{"formula": "the aqueous cleavage of the Si-O bond of Si(OH)3-OSiH3 (a cluster model of SiO2) by water", "case": "3 further explicit waters, in pure water, associative path", "xc": "ωB97M-V/SMD//B3LYP-D4", "remark": "this method missed its lab check", "electronic energy of the entrance-channel complex relative to the separated-reactant asymptote [kJ mol⁻¹]": -39.4, "electronic energy of TS1 (Si–O bond formation) relative to the isolated reactants [kJ mol⁻¹]": -7.2, "relative electronic energy of the first intermediate (adduct, separated reactants = 0) [kJ mol⁻¹]": -10.3, "electronic energy of TS2 (2 H transfers) relative to the separated reactants [kJ mol⁻¹]": 20.3, "E_elec rel. to isolated reactants (2nd intermediate, adduct) [kJ mol⁻¹]": 15.5, "electronic energy of TS3 (H transfer) relative to the separated reactants [kJ mol⁻¹]": 20.6}
{"formula": "F⁻-induced cleavage of the Si–O bond in a Si(OH)3-OGe(OH)3 cluster representing the oxide of SiGe in water", "case": "3 extra explicit H2O, [etchant] = 1 M, associative pathway", "xc": "ωB97M-V/SMD//B3LYP-D4", "remark": "this method missed its lab check", "electronic energy of the entrance-channel complex relative to the separated-reactant asymptote [kJ mol⁻¹]": -88.7, "electronic energy of TS1 (Si–F bond formation) relative to the isolated reactants [kJ mol⁻¹]": -54.9, "ΔE_elec of the intermediate (adduct) vs. separated reactants [kJ mol⁻¹]": -83.9, "ΔE(TS2, Si–O cleavage) relative to separated reactants [kJ mol⁻¹]": -37.0, "relative electronic energy of the product complex (separated reactants set to zero) [kJ mol⁻¹]": -64.1}
{"formula": "NH3 attack on a SiH2(GeH3)-GeH3 cluster representing SiGe with Si–Ge bond rupture in aqueous medium", "case": "3 additional explicit water molecules, 1 M etchant, direct pathway without adduct formation", "xc": "ωB97M-V/SMD//B3LYP-D4", "remark": "this method missed its lab check", "electronic energy of the entrance-channel complex relative to the separated-reactant asymptote [kJ mol⁻¹]": -22.8, "intermediate's electronic energy (after bond scission and attachment of a new group to the center) referenced to the reactants at infinite separation [kJ mol⁻¹]": 48.8, "ΔE(TS2, H transfer) relative to separated reactants [kJ mol⁻¹]": 83.3, "relative electronic energy of the product complex (separated reactants set to zero) [kJ mol⁻¹]": -66.0}
{"formula": "aqueous cleavage of the Si-H bond of Si(SiH3)(NH2)(OH)-H (a cluster model of silicon with nitrogen) by HF", "case": "3 extra explicit H2O, [etchant] = 1 M, associative pathway", "xc": "ωB97M-V/SMD//B3LYP-D4", "remark": "this method missed its lab check", "electronic energy of the entrance-channel complex relative to the separated-reactant asymptote [kJ mol⁻¹]": -50.7, "electronic energy of the first transition state relative to the separated reactants (Si-F forms and Si-O forms) [kJ/mol]": -24.4, "ΔE_elec of the intermediate (adduct) vs. separated reactants [kJ mol⁻¹]": -64.7, "electronic energy of the second transition state relative to the separated reactants (Si-H breaks and 3 H transfers) [kJ/mol]": -0.1, "relative electronic energy of the product complex (separated reactants set to zero) [kJ mol⁻¹]": -171.0}
{"formula": "aqueous cleavage of the Si-N bond of Si(OH)2-NH in the ring Si(OH)2NH(SiH2NH)3 (a cluster model of silicon nitride) by water", "case": "associative route in pure H₂O, 3 explicit waters in addition to the reactants", "xc": "ωB97M-V/SMD//B3LYP-D4", "remark": "this method missed its lab check", "electronic energy of the entrance-channel complex relative to the separated-reactant asymptote [kJ mol⁻¹]": -41.4, "electronic energy of TS1 (Si–O bond formation) relative to the isolated reactants [kJ mol⁻¹]": -0.5, "relative electronic energy of the first intermediate (adduct, separated reactants = 0) [kJ mol⁻¹]": -4.6, "electronic energy of TS2 (3 H transfers) relative to the separated reactants [kJ mol⁻¹]": 23.1, "E_elec rel. to isolated reactants (2nd intermediate, adduct) [kJ mol⁻¹]": -26.6, "ΔE_el of the Si–N bond-breaking transition state TS3 vs. separated reactants [kJ mol⁻¹]": -17.1}
{"formula": "aqueous oxidation of the Si-P bond of SiH2(OH)-PH2 (a cluster model of phosphorus-doped silicon) by H2O2", "case": "reactants plus 3 explicit H2O, etchant conc. 1 M, multistep oxidative route", "xc": "ωB97M-V/SMD//B3LYP-D4", "remark": "this method missed its lab check", "electronic energy of the entrance-channel complex relative to the separated-reactant asymptote [kJ mol⁻¹]": -27.2, "E_elec rel. to isolated reactants (TS1, Si-O formation/H transfer) [kJ mol⁻¹]": 23.9, "relative electronic energy of the first intermediate (adduct, separated reactants = 0) [kJ mol⁻¹]": 19.7, "ΔE(TS2, H transfer) relative to separated reactants [kJ mol⁻¹]": 41.9, "E_elec rel. to isolated reactants (2nd intermediate, adduct) [kJ mol⁻¹]": -9.4, "electronic energy of the third transition state relative to the separated reactants (P-O forms, Si-P breaks, O-O breaks and 2 H transfers) [kJ/mol]": 50.6}
{"formula": "splitting of Si(OSiH3)(OH)2–CH3 (a cluster mimicking low-k organosilica) at the Si–C bond by HF under aqueous conditions", "case": "3 extra explicit H2O, [etchant] = 1 M, associative pathway", "xc": "ωB97M-V/SMD//B3LYP-D4", "remark": "this method missed its lab check", "electronic energy of the entrance-channel complex relative to the separated-reactant asymptote [kJ mol⁻¹]": -36.6, "electronic energy of the first transition state (Si–F bond formation with 4 hydrogen transfers) with respect to the isolated reactants [kJ mol⁻¹]": 55.6, "ΔE_elec of the intermediate (adduct) vs. separated reactants [kJ mol⁻¹]": -17.3, "electronic energy of the second transition state (Si–C bond breaking with 3 hydrogen transfers) with respect to the isolated reactants [kJ mol⁻¹]": 106.8, "relative electronic energy of the product complex (separated reactants set to zero) [kJ mol⁻¹]": -139.4}
{"formula": "Ge(GeH3)(SiH3)(OH)-GeH3 + HF reaction in water (Ge-Ge cleavage, SiGe cluster model)", "case": "3 additional explicit water molecules, 1 M etchant, direct pathway without adduct formation", "xc": "ωB97M-V/SMD//B3LYP-D4", "remark": "this method missed its lab check", "electronic energy of the entrance-channel complex relative to the separated-reactant asymptote [kJ mol⁻¹]": -37.9, "electronic energy of the transition state relative to the separated reactants (Ge-F forms, Ge-Ge breaks and 2 H transfers) [kJ/mol]": 89.7, "relative electronic energy of the product complex (separated reactants set to zero) [kJ mol⁻¹]": -42.7}
{"formula": "attack of water that breaks the Si–Si bond of the SiGe cluster model SiH2(OH)-Si(SiH3)(GeH3)2 in the aqueous phase", "case": "direct pathway with no adduct intermediate, in pure water, 3 extra water molecules treated explicitly", "xc": "ωB97M-V/SMD//B3LYP-D4", "remark": "this method missed its lab check", "electronic energy of the entrance-channel complex relative to the separated-reactant asymptote [kJ mol⁻¹]": -39.9, "electronic energy of the first transition state relative to the separated reactants (Si-O forms, Si-Si breaks and 2 H transfers) [kJ/mol]": 29.7, "intermediate's electronic energy (after bond scission and attachment of a new group to the center) referenced to the reactants at infinite separation [kJ mol⁻¹]": 0.8, "ΔE(TS2, H transfer) relative to separated reactants [kJ mol⁻¹]": 9.1, "relative electronic energy of the product complex (separated reactants set to zero) [kJ mol⁻¹]": -120.6}
{"formula": "wet-etch step in which aqueous F⁻ with NH4⁺ cleaves the Si-Si bond of Si(SiH3)(OH)2-SiH3 (cluster model of Si)", "case": "reactants plus 3 explicit H2O, preformed etchant complex conc. 1 M, associative mechanism", "xc": "ωB97M-V/SMD//B3LYP-D4", "remark": "this method missed its lab check", "electronic energy of the entrance-channel complex relative to the separated-reactant asymptote [kJ mol⁻¹]": -53.2, "electronic energy of TS1 (Si–F bond formation) relative to the isolated reactants [kJ mol⁻¹]": -29.3, "relative electronic energy of the first intermediate (adduct, separated reactants = 0) [kJ mol⁻¹]": -40.8, "electronic energy of TS2 (Si–Si bond cleavage) relative to separated reactants [kJ mol⁻¹]": -22.8, "electronic energy ΔE of intermediate 2 (after bond scission, with a new group bound to the centre) referenced to the free reactants [kJ mol⁻¹]": -30.5, "electronic energy of TS3 (H transfer) relative to the separated reactants [kJ mol⁻¹]": -20.3}
{"formula": "the aqueous cleavage of the Si-O bond of Si(OH)2F-OSi(OH)3 (a cluster model of SiO2) by OH⁻", "case": "1 further explicit water, etchant at 1 mol/L, associative path", "xc": "ωB97M-V/SMD//B3LYP-D4", "remark": "this method missed its lab check; with so few waters the separated reactants lie too high, so the etchant seems too reactive", "electronic energy of the entrance-channel complex relative to the separated-reactant asymptote [kJ mol⁻¹]": -129.4, "E_elec rel. to isolated reactants (TS1, Si-O formation/H transfer) [kJ mol⁻¹]": -85.9, "ΔE_elec of the intermediate (adduct) vs. separated reactants [kJ mol⁻¹]": -140.3, "ΔE(TS2, Si–O cleavage) relative to separated reactants [kJ mol⁻¹]": -93.8, "relative electronic energy of the product complex (separated reactants set to zero) [kJ mol⁻¹]": -115.1}
{"formula": "Si–Ge bond cleavage by aqueous OH⁻ in Si(OSiH3)2(GeH3)-GeH3 (a cluster model of SiGe beneath its native oxide)", "case": "3 extra explicit H2O, [etchant] = 1 M, associative pathway", "xc": "ωB97M-V/SMD//B3LYP-D4", "remark": "this method missed its lab check", "electronic energy of the entrance-channel complex relative to the separated-reactant asymptote [kJ mol⁻¹]": -30.6, "E_elec rel. to isolated reactants (TS1, Si-O formation/H transfer) [kJ mol⁻¹]": -29.3, "relative electronic energy of the first intermediate (adduct, separated reactants = 0) [kJ mol⁻¹]": -87.5, "ΔE(TS2, Si–Ge cleavage) relative to separated reactants [kJ mol⁻¹]": -86.3, "electronic energy ΔE of intermediate 2 (after bond scission, with a new group bound to the centre) referenced to the free reactants [kJ mol⁻¹]": -113.4, "electronic energy of TS3 (H transfer) relative to the separated reactants [kJ mol⁻¹]": -89.1}